Computed values

Calculations on TaMo₂N₃ (tantalum molybdenum nitride) in R32 with PET-MAD-S 1.6 (machine-learned potential) yield a speed of sound (shear waves, polycrystal) of 3.266 km/s and a Debye temperature from elastic constants of 497.6 K.
Calculations on Ga₂Cd₂AgCuSe₆ in P1 with PET-MAD-S 1.6 (machine-learned potential) yield a speed of sound (shear waves, polycrystal) of 1.808 km/s and a Debye temperature from elastic constants of 206.7 K.
Calculations on GdSiO in C2/m with PBEsol yield a speed of sound (shear waves, polycrystal) of 3.197 km/s and a Debye temperature from elastic constants of 408.0 K.
Calculations on Al₂S₂Se in Imm2 with PBEsol yield a speed of sound (shear waves, polycrystal) of 2.643 km/s and a Debye temperature from elastic constants of 310.3 K.
With PBEsol, we obtain for Mg₃Te₂S in Cc a speed of sound (shear waves, polycrystal) of 1.984 km/s and a Debye temperature from elastic constants of 215.8 K.
With HSE06, we obtain for LiSeAsS in Pm a speed of sound (shear waves, polycrystal) of 2.328 km/s and a Debye temperature from elastic constants of 279.1 K.
Calculations on AgSrPO₄ in Cmcm with PBEsol yield a speed of sound (shear waves, polycrystal) of 2.294 km/s and a Debye temperature from elastic constants of 320.6 K.
Calculations on the Rh-In-Sn compound Rh₂In₃Sn in Fmm2 with MACE-MPA-0 (machine-learned potential) yield a speed of sound (shear waves, polycrystal) of 2.093 km/s and a Debye temperature from elastic constants of 254.9 K.
With PET-OMat-S+D3(BJ) (machine-learned potential), we obtain for Co4P4Se3S in R3 a speed of sound (shear waves, polycrystal) of 4.258 km/s and a Debye temperature from elastic constants of 584.3 K.
Calculations on AgInGeTe3S in P1 with PBEsol yield a speed of sound (shear waves, polycrystal) of 1.545 km/s and a Debye temperature from elastic constants of 164.2 K.
With PBEsol, we obtain for Tl₄NaBr₃I₂ in C2/m a speed of sound (shear waves, polycrystal) of 1.025 km/s and a Debye temperature from elastic constants of 103.4 K.
With LDA, we obtain for YAlN₂ (yttrium aluminum nitride) in C2/m a speed of sound (shear waves, polycrystal) of 3.732 km/s and a Debye temperature from elastic constants of 523.2 K.
Calculations on the Ta-Pd compound Ta₃Pd in Cmmm with HSE06 yield a speed of sound (shear waves, polycrystal) of 1.695 km/s and a Debye temperature from elastic constants of 221.7 K.
Calculations on AlNbO4 in Cmmm with PBEsol yield a speed of sound (shear waves, polycrystal) of 4.904 km/s and a Debye temperature from elastic constants of 746.7 K.
Calculations on the Ti-Co-Ni-Pt compound Ti₃Co₆NiPt₂ in C2/m with MACE-MPA-0 (machine-learned potential) yield a speed of sound (shear waves, polycrystal) of 3.283 km/s and a Debye temperature from elastic constants of 467.6 K.
Calculations on Ca₆Te₂S₃Se in C2 with PBEsol yield a speed of sound (shear waves, polycrystal) of 3.036 km/s and a Debye temperature from elastic constants of 339.2 K.
With Stillinger-Weber (force field), we obtain for ordered Hg₀.₂Zn₀.₈Te₀.₆S₀.₄ in P1 a speed of sound (shear waves, polycrystal) of 2.167 km/s and a Debye temperature from elastic constants of 245.0 K.
With PBEsol, we obtain for In₃BiO₇ (indium bismuth oxide) in Cmcm a speed of sound (shear waves, polycrystal) of 2.663 km/s and a Debye temperature from elastic constants of 380.8 K.
With HSE12s, we obtain for Cs₃RbTlBr₅ (cesium rubidium thallium bromide) in P1 a speed of sound (shear waves, polycrystal) of 1.197 km/s and a Debye temperature from elastic constants of 111.2 K.
Calculations on BaIrF6 in R-3m with LDA yield a speed of sound (shear waves, polycrystal) of 2.075 km/s and a Debye temperature from elastic constants of 293.6 K.
With PBEsol, we obtain for CaPtMnSi2 in I-4m2 a speed of sound (shear waves, polycrystal) of 3.076 km/s and a Debye temperature from elastic constants of 403.4 K.
Calculations on BeHgZnSe₃ (beryllium mercury zinc selenide) in Imm2 with PBEsol yield a speed of sound (shear waves, polycrystal) of 2.044 km/s and a Debye temperature from elastic constants of 242.1 K.
With revPBE0, we obtain for ZnCd3SSeTe2 in Cm a speed of sound (shear waves, polycrystal) of 1.839 km/s and a Debye temperature from elastic constants of 197.4 K.
Calculations on Rb₄PdPtH₄ (rubidium palladium platinum hydride) in Cmmm with PBEsol yield a speed of sound (shear waves, polycrystal) of 1.343 km/s and a Debye temperature from elastic constants of 157.6 K.
Calculations on B₅P₃AsSb in R3m with GFN1-xTB (tight binding) yield a speed of sound (shear waves, polycrystal) of 5.208 km/s and a Debye temperature from elastic constants of 726.2 K.
Calculations on Sr₂V₂O₇ (strontium vanadium oxide) in C2/m with PBEsol yield a speed of sound (shear waves, polycrystal) of 2.555 km/s and a Debye temperature from elastic constants of 337.2 K.
Calculations on Mg2Nb2S7 in C2/m with PBEsol yield a speed of sound (shear waves, polycrystal) of 2.219 km/s and a Debye temperature from elastic constants of 256.7 K.
Calculations on Ra₂YBiO₆ (radium yttrium bismuth oxide) in C2/m with r2SCAN (remark: doubtful) yield a speed of sound (shear waves, polycrystal) of 2.984 km/s and a Debye temperature from elastic constants of 388.2 K.
Calculations on CaCu₂SiS₃Se in Cm with PBEsol yield a speed of sound (shear waves, polycrystal) of 2.224 km/s and a Debye temperature from elastic constants of 275.6 K.
With r2SCAN, we obtain for Y₃Sc₂GaN₆ (yttrium scandium gallium nitride) in Cmmm a speed of sound (shear waves, polycrystal) of 4.848 km/s and a Debye temperature from elastic constants of 678.8 K.
With PBEsol, we obtain for SrCa₂MgO₄ (strontium calcium magnesium oxide) in Cmmm a speed of sound (shear waves, polycrystal) of 4.172 km/s and a Debye temperature from elastic constants of 582.4 K.
With r2SCAN, we obtain for CdZnMgSe₂Te in P1 a speed of sound (shear waves, polycrystal) of 1.971 km/s and a Debye temperature from elastic constants of 217.1 K.